First-principles data

Crystal, Space group, Case, Theory, Remark, net magnetic moment of the simulation cell (spin only) [μB], Highest spin moment of any atom [μB]
2H-tungsten telluride, -, "phosphorus substituting for tellurium (PTe), 1 in every 16 substituted", DFT-LDA, "doubtful: the moment doesn't fit the electron count, so bands are partly filled on this k-mesh", 0.555, 0.120
InAlN2, P3m1, "Si substituting for N (next to 3 Al and 1 In), 1 in 18", vdW-DF-C09, -, 1, 0.398
Na2FeO4, Cmcm, "Mg substituting for Na (6-fold site), 25% Mg", GGA-PBE, -, 3, 0.899
hexagonal Mo2SeTe3, "P-6m2, no. 187", "neutral molybdenum vacancy defect (VMo) (site 1 of 3), supercell size: 36 atoms", rev-vdW-DF2, "doubtful: the moment doesn't fit the electron count, so bands are partly filled on this k-mesh", 0.511, 0.042
spinel silicon nitride, -, "neutral nitrogen vacancy defect (VN), supercell size: 28 atoms", WC, doubtful, 0.291, 0.090
hexagonal In2MnFeO6, "P-6m2, no. 187", "neutral oxygen self-interstitial (O_i), supercell size: 30 atoms", r2SCAN meta-GGA, not the ground state, 24.99, 3.440
orthorhombic disilicon dinitride oxide, "Cmc21, no. 36", "neutral copper in an interstitial position (Cu_i), supercell size: 30 atoms", r2SCAN meta-GGA, -, 1, 0.229
trigonal WSSe, "P3m1, no. 156", "arsenic substituting for selenium (AsSe) (site 2 of 4), 1 in every 12 substituted", HSEsol, doubtful, 0.500, 0.089
rhombohedral MgZn3O4, "R3m, no. 160", "neutral zinc vacancy defect (VZn) (site 3 of 3), supercell size: 32 atoms", revPBE, "doubtful: the moment doesn't fit the electron count, so bands are partly filled on this k-mesh", 1.85, 0.344
orthorhombic silicon dioxide, "Ima2, no. 46", "neutral silicon vacancy defect (VSi), supercell size: 36 atoms", r2SCAN+D3(BJ)-ATM, -, 4, 0.766
Li4BaP2, I41/amd, "neutral Li-on-P antisite, 28-atom cell", GGA-PBEsol, "doubtful: the moment doesn't fit the electron count, so bands are partly filled on this k-mesh", 0.890, 0.021
Li2TaPO6, R3, "neutral P vacancy, 40-atom cell", AM05, doubtful, 0.002, 0.000
WMoS2Se2, -, "bismuth substituting for selenium (BiSe) (next to 1 Mo and 2 W) in a sheet, 1 in every 12 substituted", r2SCAN meta-GGA, -, 1, 0.138
orthorhombic Mg3ZnO4, "Pmmm, no. 47", "neutral magnesium vacancy defect (VMg) (site 1 of 2), supercell size: 32 atoms", PBE+D3, -, 1.979, 0.157
cubic In4Sb3P, "P-43m, no. 215", "neutral indium vacancy defect (VIn), supercell size: 32 atoms", HSE06 hybrid DFT, doubtful, 3.002, 0.228
ζ-niobium(V) oxide, -, "phosphorus substituting for oxygen (PO) (next to 1 Nb), 1 in every 20 substituted", GGA-PBEsol, doubtful, 0.473, 0.172
ferroelectric LN, -, "zirconium substituting for niobium (ZrNb), 1 in every 8 substituted", GGA-PBE, -, 1, 0.088
rhombohedral Bi2AlFeO6, "R3, no. 146", "cadmium substituting for iron (CdFe), 1 in every 4 substituted", GGA-PBE, not the ground state, 14, 3.901
orthorhombic GeTi3O8, "Immm, no. 71", "neutral titanium vacancy defect (VTi) (site 1 of 2), supercell size: 36 atoms", GGA-PBEsol, "doubtful: the moment doesn't fit the electron count, so bands are partly filled on this k-mesh", 1.593, 0.125
monoclinic Sn3SiO8, "C2/m, no. 12", "neutral tin vacancy defect (VSn) (site 1 of 2), supercell size: 36 atoms", GGA-PBE, -, 3.998, 0.547
cubic SiGe3C4, "P-43m, no. 215", "antimony substituting for silicon (SbSi), 1 in every 4 substituted", r2SCAN meta-GGA, "doubtful: the moment doesn't fit the electron count, so bands are partly filled on this k-mesh", 0.736, 0.026
tetragonal In3P2As, "I-4m2, no. 119", "neutral arsenic vacancy defect (VAs), supercell size: 30 atoms", optB88-vdW, doubtful, 0.139, 0.015
zinc-blende AlP, F-43m, "neutral P vacancy, 54-atom cell", GGA-PBE, -, 0.926, 0.045
Li2Mn3NbO8, C2/m, "Mg substituting for Mn (site 2 of 2), 1 in 6", r2SCAN meta-GGA, -, 11, 3.634